Simulation summary

compound	system	functional	remark	segregation energy from the same sort of site in bulk TiSi2 (negative if bound) at the most stable site [eV]
Mg substituting for Ti at the (113) twin boundary in C54 TiSi2	solute density 1.4 per nm², axis labels chosen so that a < b < c	RPBE	not checked against measurements	-1.24